First-principles data

We ran r²SCANh on Ga$_{4}$Al$_{3}$InAs$_{6}$Sb$_{2}$ (Cm) (ε_[100] = +2.4%, uniaxial) and found that its theoretical band gap is 1.03 eV.